First-principles data

formula; space group; case; method; remark; result; observed
Mg3YLu2Ir2Au; Amm2; -; r²SCAN-L; doubtful: it includes the strain energy of another functional's geometry; energy of mixing ΔE_mix (reference states: Mg3Y3Ir2Au and Mg3Lu3Ir2Au, both in space group P-62m) 0.434 meV/atom; -
CeCu2Si2; -; (100) film, about 8 Å thick, with Y for the outermost Ce; hybrid DFT (HSE06); -; N(E) within ~0.2 eV of EF 0.454 states/eV per atom; -
RuIr; Cm; Au dopant on a Ru site (AuRu) (site 5 of 5), 1 out of 15; DFT (r2SCAN); -; energy of substitution 1.54 eV; -
ordered Zr0.5Ti1.5VC3; C2/m; -; GAM; doubtful: it includes the strain energy of another functional's geometry; formation energy per atom -0.08 eV atom⁻¹; -
K2NaCrH6; Fm-3m; (110) surface, 5.7 Å film; DFT-PBEsol; -; surface energy σ 0.45 J/m²; -
WCr3(110) slab; Fm-3m; 6.2 Å thin film; PBEsol+DMFT; -; "max. long-lived d moment (PM state) 0.689 Bohr magnetons; largest instantaneous d-electron local moment 2.297 Bohr magnetons; quasiparticle mass renormalisation 1.448"; -
Na2SrO2(11-20) slab; P-3m1; 5.6 Å thin film; HISS+SOC; -; calculated smallest valence-to-conduction band gap at the same k-point 3.258 eV; -
lithium niobate-type zinc metagermanate; -; Rh dopant on a Zn site (RhZn), 1 out of 8; DFT-PBEsol; -; energy of substitution 3.25 eV; -
Ba3SrMg8; R3m; Li substituting for Mg (site 4 of 4), 1 in 32; DFT (r2SCAN); -; N(E) within ~0.4 eV of EF 0.833 states/eV per atom; -
ordered GaTe0.25Se0.25S0.5; -; sheet; MS1; doubtful; valence band maximum below the vacuum level 5.43 eV; -
Ti3Ir; Fm-3m; (110) surface, 4.4 Å film; hybrid DFT (HSE06); -; calculated band-gap energy 0.00 eV; bulk Ti3Ir (A15, Pm-3n): band gap 0 eV (a metal, no gap)
BaAu2ZnIn; I-4m2; -; PET-OMat-S (machine-learned potential); -; "C44 19.06 GPa; Poisson's ratio νH in the Hill approximation 0.372; longitudinal wave velocity of the polycrystalline aggregate 2.782 km/s; transverse wave speed cT in a polycrystalline solid 1.256 km/s; θD from the mean sound velocity 143.2 K"; -
HfSnS2Te2; P3m1; Cl dopant on a Te site (ClTe) (site 4 of 4), 1 out of 12; HSE06+D3(BJ); -; N(E) within ~0.4 eV of EF 0.241 states/eV per atom; -
TaPdNiTe3; P21/m; -; r²SCAN+D3(BJ); -; V/N 23.6 Å^3/atom; -
MgLaIr2Ge2; P-3m1; (10-10) surface, 3.7 Å film; DFT (r2SCAN); -; E_vac − EF 4.63 eV; -
ordered Sn0.25Si0.25Ge0.5; P-4m2; neutral Sn-on-Si antisite defect (SnSi), vs. pure elements, 32 atoms/cell; DFT (r2SCAN); -; formation energy E_f -0.02 eV; -